DFT results

## In-Ga-Zn oxide (amorphous, 1:1:4 metal atomic ratio), In atom (bonded to 5 O at 2.08 to 2.28 Å), defect-free, quenched sample 6
HSE06 on r2SCAN geometries results
remark: such values missed their lab check, which had only other elements; a learned potential made the glass
¹¹⁵In NQCC (C_Q): 188 MHz

## S adsorbed on clean Al(100), coverage 12.6 nm⁻², removal of one surface atom as Al(g), 1.27 nm² cell
rev-vdW-DF2//r2SCAN+rVV10 results
remark: not checked against measurements; a rebuilt layer, which a real surface needn't reach; an upper bound
energy of removal at the most favourable site found, using surface ligands where any are needed: 3.51 eV

## W solute at the Σ3 (112)[1-10] STGB in fcc Cu, one solute atom per 0.63 nm²
RPBE results
remark: the same calculation in r2SCAN missed its lab check
solute segregation energy to the lowest-energy site from a substitutional site in bulk Cu (negative if bound): -0.15 eV

## the second transition state in the aqueous oxidation of the Si-C bond of Si(OSiH3)2(OH)-CH3 (a cluster model of a low-k organosilicate) by peracetic acid, 3 further explicit waters, etchant at 1 mol/L, multistep oxidation; at this point: C-O forms, Si-C breaks, O-O breaks and 3 H transfers
ωB97M-V/SMD//B3LYP-D4 results
remark: probably too high, as this functional overestimates saddles with a long O-O bond
Wiberg bond index of the Si–C bond to the leaving group: 0.50
IAO partial charge of the central Si: 1.82 e
net atomic charge of the leaving C from IAO population analysis: -0.77 e

## SiO₂ on polar-face GaN, N atom (bonded to 1 Si at 1.69 Å and 3 Ga at 1.98 to 2.04 Å; bonded to the added Si; 1.5 Å into the GaN from the interface at the Ga face (0001) of GaN) at a Ga dangling bond (backed by three N) with Si in place of the Ga (charge +2; 1.3 Å into the GaN from the interface at the Ga face (0001) of GaN) in a stack
r2SCAN ΔSCF on HSE06 geometries results
remark: atoms' shifts narrowly missed their lab check; one small model of the interface
N 1s CLS vs. the mean BE in the defect-free GaN interior: 1.44 eV

## cubic ordered In₀.₇₅Al₀.₂₅As in P-43m, no. 215, substitutional Pd on the In site, an ordered alloy, with the pure elements as reservoirs
r2SCAN+rVV10 with HSE06 band edges + a polaron self-interaction correction results
remark: not checked against measurements
formation energy (EF = Eg/2): 1.93 eV
defect charge state q (EF at midgap): 0.00 e

## vitreous MgAl₂O₄, reaction Al-O + HF → Al-F + H-O of one molecule with one Al-O bond, at one 1.84 Å bond picked for a low transition state, with the attacked Al bonded to 5 O, and the leaving O to 2 Al and 1 Mg at angles of 94° and 141° to the bond, at the transition state
r2SCAN+rVV10 results
remark: a learned potential made the glass; the attacked bond doesn't fully break
net charge on the attacked Al by Bader partitioning: 2.49 e
leaving O Bader charge: -1.63 e
QTAIM charge of the molecule's F atom: -0.83 e
atoms-in-molecules (AIM) net charge of the transferred hydrogen: 0.76 e

## amorphous-phase Ga₂O₃, Ga atom (bonded to 4 O; 3.72 Å from the defect) at interstitial H (charge -1; as a hydroxyl; nearest metals Ga at 2.4 Å, Ga at 2.4 Å, Ga at 2.9 Å, Ga at 3.3 Å and Ga at 3.4 Å)
HSE06 on r2SCAN geometries results
remark: such values missed their lab check; a learned potential made the glass; metals trap two of the electrons; includes a lasting rearrangement of the glass
⁷¹Ga NMR quadrupolar coupling parameter C_Q: 26.5 MHz

## m-phase ZrO₂(010) film between TiN(001) contacts, added O atom (bonded to 5 Ti at 2.09 to 2.33 Å; in the electrode's outer plane) at O on N's site (in the electrode's outer plane) in a stack
LAK ΔSCF on r2SCAN geometries results
remark: atoms' shifts narrowly missed their lab check; one small model of the interface; the stack has a lower, rebuilt form; the stack's own moments are left out; the oxide's binding energies are probably too high
O 1s CEBE (zero at EF, scale calibrated to one measured line): 530.72 eV

## bare tetragonal SrTiO3(001), TiO2-ended, ordered monolayer of the phosphonic acid C8H19O3P (R-PO(OH)2 → RPO3H* + H*, R = octyl, H* on a surface anion)
r2SCAN+rVV10 on rev-vdW-DF2 geometries results
remark: not checked against measurements; a small difference, which magnifies errors
differential reaction energy per molecule from 2.20 to 3.30 molecules/nm² (negative = favorable): -4.3 eV

## otherwise H-terminated Si(001)-2×1, gain peak (mostly the symmetric Ge-H stretch of GeH3 bonded to Sn) in the infrared difference spectrum (after less before, reacting groups only, field normal to the surface, 20 cm-1 line width) of the step Ge2H6(g) → GeH3* + GeH3* (at the two atoms of one dimer (bare Si and bare Sn)), 2.4 nm² cell
r2SCAN+rVV10 results
remark: not checked against measurements; the product may have lower forms
IR intensity gained per cell (single-line equivalent at equal height): 61 km/mol

## a single Co adatom on Mo(110) with Ti in a quarter of its top layer
transition-state theory on RPBE with r2SCAN+rVV10's prefactor results
remark: not checked against measurements; functionals disagree on its spin; the added element's arrangement is assumed
hopping rate per path in the easiest direction at 25 °C: 53 s⁻¹
hopping rate per path in the easiest direction at 100 °C: 7400 s⁻¹
hopping rate per path in the easiest direction at 250 °C: 2.1e+06 s⁻¹
hopping rate per path in the easiest direction at 400 °C: 4.8e+07 s⁻¹